Computed values

Crystal  Space group  Case  Functional  Remark  Mean interlayer spacing ⟨d⟩ [angstrom]
ScSbSe2Te  No. 8  -  r²SCAN+D3(BJ)  -  9.833
KSnFI2  No. 11  -  HSE06+D3  -  8.721
Mo2SeTe3  No. 10  -  r²SCAN+rVV10  -  6.994
HfVS2Se2  Pm  -  r²SCAN+D3(BJ)  -  5.963
WMoS4  No. 8  -  r²SCAN+D3(BJ)  -  6.159
RhTeCl  No. 12  -  r²SCAN+D3(BJ)  -  5.709
V2Sn3S10  No. 12  -  r²SCAN+D3(BJ)  -  5.813
Zr2S3Se  No. 12  -  HSE06+D3  -  6.255
Co2TeO3Cl2  No. 11  -  r²SCAN+rVV10  -  7.733
Ga2SeS  Cm  -  r²SCAN+D3(BJ)  -  7.936
Hf4ZrS5Se5  No. 8  -  HSE06+D3  -  6.189
ZrPtSSe3  Pm  -  HSE06+D3  -  6.055
Ga3SeS2  No. 8  -  r²SCAN+D3(BJ)  -  7.854
HfNbS2Te2  No. 10  -  r²SCAN+D3(BJ)  -  6.522
Sb3AsSe6  No. 11  -  HSE06+D3  -  11.36
Hf5S5Se3Te2  No. 8  -  HSE06+D3  -  6.332
β-diarsenic tritelluride  No. 166  nanosheet, 2 layers  HSE06+D3  doubtful: two programs disagree under rVV10  9.839
CdZn2Se3  P21/m  -  HSE06+D3  -  5.161
Mo2Se3Te  No. 12  -  HSE06+D3  -  6.719
ZrPtSe2Te2  Cm  -  r²SCAN+D3(BJ)  -  6.277
Ge2SnF8  No. 12  -  r²SCAN+rVV10  -  4.934
SnZrBr6  C2/m  -  HSE06+D3  -  5.983
HfZrS2Se2  No. 6  -  r²SCAN+D3(BJ)  -  6.032
WReS2Se2  Cm  -  r²SCAN+D3(BJ)  -  6.390